Calculated properties

BEEF-vdW predicts that a Cu5Pd4(110) slab in I4/mmm, no. 139 (11.3 Å thick film) (remark: doubtful: it includes the strain energy of another functional's geometry) has a specific surface energy of 1.39 J m-2. hybrid DFT (HSE06) gives a Hf3Si2(101) slab in P4/mbm, no. 127 (8.0 Å thick film) (remark: doubtful: it includes the strain energy of another functional's geometry) a specific surface energy of 2.52 J m-2. DFT-PBEsol gives the (100) surface of Pb2SnS3 in Immm (4.1 Å film) a specific surface energy of 0.23 J m-2. vdW-DF predicts that a BaGeOsO6(11-20) slab in P312, no. 149 (7.7 Å thick film) (remark: doubtful: it includes the strain energy of another functional's geometry) has a specific surface energy of 0.55 J m-2. DFT (r2SCAN) predicts that a PdPt2Fe3(110) slab in P4/mmm, no. 123 (7.6 Å thick film) (remark: doubtful: it includes the strain energy of another functional's geometry) has a specific surface energy of 2.18 J m-2. hybrid DFT (HSE06) predicts that the (11-20) surface of La2RhAs2 in P63/mmc (4.2 Å film) (remark: doubtful: it includes the strain energy of another functional's geometry) has a specific surface energy of 1.03 J m-2. DFT-PBEsol predicts that an IrMn5(10-10) slab in P-62m, no. 189 (7.6 Å thick film) has a specific surface energy of 3.62 J m-2. DFT (r2SCAN) predicts that a SnGaMg4(101) slab in P4/mmm, no. 123 (15.2 Å thick film) has a specific surface energy of 0.61 J m-2. HISS gives an IrTi2Ge2(100) slab in C2/m, no. 12 (8.7 Å thick film) (remark: doubtful: it includes the strain energy of another functional's geometry) a specific surface energy of 1.98 J m-2. hybrid DFT (HSE06) gives the (110) surface of KAgC2 in P4/mmm (12.0 Å film) a specific surface energy of 0.14 J m-2. DFT (r2SCAN) predicts that a Nb2TaC3(100) slab in P4/nmm, no. 129 (4.7 Å thick film) has a specific surface energy of 3.46 J m-2. hybrid DFT (HSE06) predicts that a Mo2Ti3WC6(100) slab in C2/m, no. 12 (9.2 Å thick film) (remark: doubtful: it includes the strain energy of another functional's geometry) has a specific surface energy of 3.23 J m-2. PET-OMat-S (machine-learned potential) predicts that an Al4GaP4As(100) slab in Imm2, no. 44 (7.8 Å thick film) has a specific surface energy of 0.81 J m-2. SevenNet-l3i5 (machine-learned potential) gives a calcium zinc oxysulfide(11-20) slab in P63mc, no. 186 (5.6 Å thick film) a specific surface energy of 0.73 J m-2. SevenNet-l3i5 (machine-learned potential) gives the (110) surface of CrMn2Si in Fm-3m (7.8 Å film) a specific surface energy of 2.22 J m-2. DFT (r2SCAN) gives a Ti2HfSb(001) slab in Cmcm, no. 63 (7.8 Å thick film) a specific surface energy of 1.88 J m-2.